{"formula": "F6 Ga1 Hg1 Rb1", "sg": "P312, trigonal", "xc": "GGA-PBEsol", "elastic constant C33 [GPa]": 26.88, "elastic constant C44 [GPa]": 11.16, "Poisson's ratio (Voigt–Reuss–Hill average)": 0.346, "longitudinal wave velocity of the polycrystalline aggregate [km s⁻¹]": 3.038, "shear sound speed (polycrystalline) [km s⁻¹]": 1.475, "Θ_D (elastic) [K]": 187.5}
{"formula": "Ag1 Cs2 F6 Ga1", "sg": "P3̄m1, trigonal", "xc": "GGA-PBEsol", "elastic constant C33 [GPa]": 61.96, "elastic constant C44 [GPa]": 2.66, "Poisson's ratio (Voigt–Reuss–Hill average)": 0.290}
{"formula": "K3 Lu1 Nb2 O8", "sg": "P3̄m1, trigonal", "xc": "GGA-PBEsol", "elastic constant C33 [GPa]": 94.81, "elastic constant C44 [GPa]": 12.32, "Poisson's ratio (Voigt–Reuss–Hill average)": 0.269, "longitudinal wave velocity of the polycrystalline aggregate [km s⁻¹]": 4.253, "shear sound speed (polycrystalline) [km s⁻¹]": 2.390, "Θ_D (elastic) [K]": 307.9}
{"formula": "Co2 Ga3", "sg": "P3̄m1, trigonal", "xc": "HSE06", "elastic constant C33 [GPa]": 334.2, "elastic constant C44 [GPa]": 56.72, "Poisson's ratio (Voigt–Reuss–Hill average)": 0.306, "longitudinal wave velocity of the polycrystalline aggregate [km s⁻¹]": 5.564, "shear sound speed (polycrystalline) [km s⁻¹]": 2.940, "Θ_D (elastic) [K]": 413.0}
{"formula": "Al1 Au2 Pd2", "sg": "I4/mmm, tetragonal", "xc": "GGA-PBEsol", "elastic constant C33 [GPa]": 194.0, "elastic constant C44 [GPa]": 69.13, "direction-averaged Drude plasma frequency [eV]": 6.483, "basal-plane Drude plasma energy ħω_p [eV]": 6.425, "unscreened plasma frequency along c [eV]": 6.599, "direction-averaged ρλ [10⁻¹⁶ Ω m²]": 11.22}
{"formula": "Cr1 H5 K2", "sg": "P4/mmm, tetragonal", "xc": "HISS", "remark": "not the ground state", "elastic constant C33 [GPa]": 72.56, "elastic constant C44 [GPa]": 14.77, "maximum zone-centre vibrational frequency of the computational cell [1/cm]": 1585, "largest on-site spin moment [Bohr magnetons]": 2.401, "Poisson's ratio (Voigt–Reuss–Hill average)": 0.219, "longitudinal wave velocity of the polycrystalline aggregate [km s⁻¹]": 4.902}
{"formula": "magnesium boronitride (Mg₃BN₃)", "sg": "P4/mmm, tetragonal", "xc": "LDA", "elastic constant C33 [GPa]": 288.8, "elastic constant C44 [GPa]": 20.61, "Poisson's ratio (Voigt–Reuss–Hill average)": 0.317, "longitudinal wave velocity of the polycrystalline aggregate [km s⁻¹]": 8.358, "shear sound speed (polycrystalline) [km s⁻¹]": 4.323, "Θ_D (elastic) [K]": 661.6}
{"formula": "Hf1 N2 O1 Zr1", "sg": "I4mm, tetragonal", "xc": "GGA-PBEsol", "elastic constant C33 [GPa]": 272.8, "elastic constant C44 [GPa]": 19.29, "Poisson's ratio (Voigt–Reuss–Hill average)": 0.383, "longitudinal wave velocity of the polycrystalline aggregate [km s⁻¹]": 5.983, "shear sound speed (polycrystalline) [km s⁻¹]": 2.604, "Θ_D (elastic) [K]": 338.4}